Computed values

With r²SCAN, we obtain for a neutral Cu-on-vanadium antisite (Cu_V) in AlCuV2 [P4/mmm] (relative to the pure elements, supercell of 32 atoms) a ΔEf of 0.7 eV.
Calculations on a neutral Hg-on-In antisite (Hg_In) (site 1 of 3) in HgIn4Se3 [Pmn2_1] (relative to the pure elements, supercell of 32 atoms) with HSE (remark: doubtful: it includes the strain energy of another functional's geometry) yield a ΔEf of 0.7 eV.